First-principles data

According to BEEF-vdW on rev-vdW-DF2 geometries, an ordered monolayer of the thiol C12H26S (R-SH → RS* + ½ H2, R = dodecyl) on bare Pd(111) (3.81 molecules per nm², 1 per cell) (remark: not checked against measurements; r2SCAN+rVV10's magnetism here may be an artefact) has an energy of reaction per attached molecule starting from the unfunctionalised substrate and the gas (negative if downhill) of -1.92 eV and a Φ_bare of 5.48 eV.
At the rev-vdW-DF2 level, Ru(dmbd)(CO)3* → Ru(CH3C(CH)C(CH2)CH3)(CO)3* + H* on Ru(0001) + 3.8 CO/nm² (1.59 nm² cell, dmbd: 2,3-dimethylbutadiene) shows a C-H bond length in the transition state (breaking bond) of 1.61 Å, a modulus of the imaginary harmonic frequency of the transition structure on a rigid slab of 786 cm^-1, a net charge on the adsorbate at the saddle point (Bader partitioning) of -1.09 e and a ZPE difference between transition state and initial state of -0.15 eV.
According to HSE06, Ba_Al in zincblende AlP [#216] (remark: not checked against measurements) has a zero-phonon transition energy for hole capture by the q = -1 defect of 1.29 eV, a Franck–Condon shift for hole capture at charge -1 of 0.31 eV, an avg. phonon energy (h⁺ capture at q = -1) of 33 meV, a lower bound on the Huang–Rhys factor S for hole capture in charge state -1 of 9.2, a crossing-point barrier for nonradiative multiphonon hole capture by the center in charge state -1 of 0.79 eV and a luminescence peak if a centre of charge -1 captures a hole radiatively of 0.99 eV.
According to r²SCAN+rVV10//rev-vdW-DF2, the reaction Cu(CH3)* → Cu* + CH3* on Al/Cu-terminated η2-CuAl(001) (axes b < c < a) (remark: this method puts whole depositions too far uphill) has a reaction energy with each species adsorbed separately of 0.32 eV.
At the transition-state theory on rev-vdW-DF2 with r²SCAN+rVV10's prefactor level, a single Mo atom adsorbed on the pristine β-Si3N4(0001) surface (remark: the same calculation in r2SCAN+rVV10 missed its lab check on barriers; the surface is metastable, as it has a lower form) shows an adatom hop rate per path along the easy diffusion direction at 25 °C of 5.1e-35 s⁻¹, an adatom hop rate per path along the easy diffusion direction at 100 °C of 1.4e-25 s⁻¹, an adatom hop rate per path along the easy diffusion direction at 250 °C of 7.7e-15 s⁻¹ and an adatom hop rate per path along the easy diffusion direction at 400 °C of 7e-09 s⁻¹.
According to PBEsol ΔSCF on r²SCAN geometries, W_Ga in GaP (charge -1, atom: Ga with 4 P at 2.36 to 2.37 Å, 3.9 Å from the defect) (remark: such values missed their lab check, which had only other elements; one k-point can split like atoms by about 0.3 eV) has a Ga 2p core-level shift relative to the perfect crystal of -0.47 eV.
According to r²SCAN molecular dynamics, the recoil ejection of Ta from the surface of bare (100) face of Ta (primary knock-on atom: outermost Ta with 9 Ta–Ta bonds to the surface, 9.841 eV along the outward normal, 0.87 nm² simulation cell, 0 K, one trajectory) has a spin moment inside the atomic spheres of the tantalum at 185.53 fs of 2.18 Bohr magnetons, a spin moment inside the atomic spheres of the tantalum at 233.53 fs of 2.15 Bohr magnetons and a spin moment inside the atomic spheres of the tantalum at 293.53 fs of 2.77 Bohr magnetons.
According to r2SCAN, Fe_i migration in Ti5Si3 [#193] (remark: not checked against measurements) has a diffusion barrier along [001] of 0.24 eV, a migration barrier in all three dimensions of 2.07 eV and a transition-state solution energy of Fe, highest saddle, vs. elemental bulk Fe of 1.80 eV.
According to rev-vdW-DF2, the band of the antisymmetric O-C stretch of CH bonded to two O (one mode per cell) at the reacting site after the step O-HfCl3* + HCOOH → O-HfCl2(O2CH)* + HCl (earlier: HfCl4 binds at O-H and loses Cl as HCl) on α-cristobalite SiO2(101) with a single-silanol density of 4.9 nm⁻² (computational cell 1.6 nm² in area) (remark: the product may have lower forms) has a mean length of the bonds involved in the stretch of 1.263 Å.
According to HISS, an intact Si–O bond close to the SiO2/polar-face GaN interface (1.3 Å into the amorphous SiO2 from interface 1, the Ga face, (0001), of GaN against SiO2, total charge 0, reaction: among the atoms of Si-O + HCl, a step that breaks O-H and forms O-H) (remark: one path at one site in one model; not checked against measurements) has a reaction energy ΔE_r (E_FS − E_IS) of -0.25 eV.
According to binary-encounter-Bethe (BEB) theory on G0W0 levels//ωB97X-D3(BJ), gaseous Al(OiPr)3 (name: triisopropoxoaluminium) (remark: this method missed its lab check) has a peak total electron-impact ionisation cross-section of 34.2 Å².
At the HISS level, V_Ga near the interface of Si3N4 on the polar faces of Al0.25Ga0.75N (cation-polar (0001) Al0.25Ga0.75N/Si3N4 interface #1, site 3.2 Å into Al0.25Ga0.75N) (remark: one site in one model; the defect moves or rebonds away from this site; the same calculation in HSE06 missed its lab check) shows an E_t − E_v (+4/+3), Al0.25Ga0.75N of 0.61 eV and an E_t − E_v (+3/0), Al0.25Ga0.75N of 1.21 eV.
According to PBEsol ΔSCF on r²SCAN+rVV10 geometries, a Ti atom (in C6H18N3Ti; bonded to 3 N, and to 2 Co of the surface) of the adsorbed product of the step Ti(NMe2)4 → Ti(NMe2)3* + NMe2* on Co(0001) (clean surface) (θ = 1.19 nm⁻²) (remark: its lab check passed, but had no case like this; its calibration, in a metal, may not carry over; the product may have lower forms; less sure for a transition metal in a compound) has a Ti 2p3/2 core-level binding energy relative to E_F (calibrated against one experimental peak) of 454.74 eV.
At the r2SCAN level, O migration by the interstitial mechanism in NbN [P-6m2] (at the highest saddle for diffusion along [001], O next to 3 N and 6 Nb) shows a lower local-mode energy ħω_⊥ of oxygen transverse to the path (frozen host) of 88 meV and an upper local-mode energy ħω_⊥ of oxygen transverse to the path (frozen host) of 88 meV.
According to HSE06, Tc on Ga's site in monoclinic Ga2O3 (charge +1, spin 3/2, on the Ga site with 6 O at a mean 2.00 Å, about Cs symmetry, nucleus: O with 2 Ga at 1.86 to 1.99 Å and 1 Tc at 1.97 Å, 1.97 Å from the atom with the most spin, mean of 2 alike) has an atomic p spin population ρ_p (PAW sphere) of 0.056 electrons.
At the HSE06 level, O interstitial defect in the vicinity of the monoclinic ZrO2(001)/a-SiO2 interface (2.4 Å into the monoclinic ZrO2 from interface 1, bonded to 1 O at charge +2, bonded to 1 Si + 1 Zr at charge -2) (remark: one site in one model; a metastable level; the defect moves or rebonds away from this site; this method missed its lab check) shows an ε_opt(-1→-2) above the m-ZrO2 VBM of 3.72 eV, an E_relax after vertical transition (-1 → -2) of 1.71 eV, an ε_opt(-2→-1) above the m-ZrO2 VBM of 0.57 eV, an E_relax after vertical transition (-2 → -1) of 1.43 eV and a configuration coordinate displacement ΔQ for the -1/-2 transition of 3.5 amu^½ Å.
According to HSE06, the La_Zr–Y_Zr center in monoclinic ZrO2 [#14] (charge -1, spin 1/2, about C1 symmetry, nucleus: O with 3 Zr at 2.14 to 2.25 Å and 1 La at 2.42 Å, 4.44 Å from the atom with the most spin) (remark: this charge is never the stable one) has a ¹⁷O hyperfine coupling (A_xx + A_yy + A_zz)/3 of -3.22 MHz, an electron–nuclear dipolar coupling constant T for ¹⁷O (A∥ = A_iso + 2T) of -2.01 MHz, a C_Q(¹⁷O) of 0.91 MHz, a quadrupole asymmetry parameter of 0.42, a local spin population from Voronoi analysis of 0.011 electrons and an atomic p spin population ρ_p (PAW sphere) of 0.010 electrons.
At the r²SCAN with HSE06 band edges level, Er_Al in ordered Ga0.875Al0.125As [#216] (ordered alloy, chemical potentials referenced to the elemental phases) (remark: the guest's 4f shell is frozen; not checked against measurements) shows a midgap formation energy of -0.04 eV and a q minimizing the formation energy E_f(q) at E_F = E_g/2 above the VBM of 0.00 e.
At the transition-state theory on rev-vdW-DF2//r²SCAN+rVV10 level, the reaction Si2H6(g) → SiH3* + SiH3* (dissociative adsorption; SiH3 goes to the Ge atom and SiH3 to the Sn atom) at neighbouring atoms of two dimers in one row (bare Ge and bare Sn) on 2×1-reconstructed Ge(001), otherwise H-terminated (slab model with a 2.56 nm² lateral cell) (remark: r2SCAN+rVV10 missed its lab check on barriers; a lower path may exist) shows a log10(rate/s⁻¹) per free site from the gas at 1 Torr, 300 °C of -1.6, a log10(rate/s⁻¹) per free site from the gas at 1 Torr, 400 °C of -1.2, a log10(rate/s⁻¹) per free site from the gas at 1 Torr, 500 °C of -0.9, a log10 of the surface reaction rate constant in s⁻¹, starting from the adsorbed state, at 300 °C of 6.0, a log10 of the surface reaction rate constant in s⁻¹, starting from the adsorbed state, at 400 °C of 6.8 and a log10 of the surface reaction rate constant in s⁻¹, starting from the adsorbed state, at 500 °C of 7.4.
According to optB88-vdW on rev-vdW-DF2 geometries, an ordered monolayer of the sulfonic acid C12H26O3S (R-SO3H → RSO3* + H*, R = dodecyl, H* on a surface anion) on bare tetragonal SrTiO3(001), SrO-ended (2.2 molecules per nm², 2 per cell) (remark: not checked against measurements) has an energy of reaction per attached molecule starting from the unfunctionalised substrate and the gas (negative if downhill) of -4.26 eV.
At the r²SCAN+rVV10 level, the etch step (*Ge)3GeF + H2O(g) → (*Ge)2GeF(OH) + *GeH (H2O breaking the Ge-Ge back bond) on Ge(111), with one F on each top Ge atom (1.25 nm² cell) shows a r(Ge-O) at the TS, bond formed of 1.83 Å, a r(Ge-H) at the TS, bond formed of 1.68 Å, an O-H separation at the saddle point (bond broken in the reaction) of 1.36 Å, a Ge-Ge interatomic distance at the saddle point, a bond the reaction breaks of 3.28 Å and a lower bound on the imaginary-mode wavenumber of the transition state of 745 cm^-1.
According to RPBE//r²SCAN+rVV10, the reaction HCl(g) → HCl(surface, split or whole) on 4H-SiC(0001), with one H on each top Si atom, after adsorbing 4.1 HCl per nm² (0.98 nm² cell) (remark: r2SCAN+rVV10 missed its lab check on metals; a rebuilt layer, which a real surface needn't reach; on the hexagonally stacked one of this polytype's two terraces) has a mean differential reaction energy over the range from zero to this coverage of -0.22 eV and an interval-averaged reaction energy (coverage from 3.1/nm² to the current coverage) of -0.39 eV.
At the PBEsol on rescaled r²SCAN geometries level, P at a vacancy trap on the Al sublattice of Ti2AlC [#194] (remark: not checked against measurements) shows a log10 of the vacancy concentration per host atom required to trap 50% of the P at 100 °C of -47.2, a log10 of the vacancy concentration per host atom required to trap 50% of the P at 400 °C of -26.6 and a log10 of the vacancy concentration per host atom required to trap 50% of the P at 800 °C of -17.1.
At the DD-PBE0 on HSE06 geometries level, the Zr_La–Vac_O center in hexagonal La2O3 [#164] (charge 0, spin 1/2, on the O site with 4 La at a mean 2.39 Å, about Cs symmetry, nucleus: La with 7 O at 2.36 to 2.69 Å, 5.85 Å from the atom with the most spin) (remark: this charge is never the stable one) shows a local spin population from Voronoi analysis of 0.011 electrons.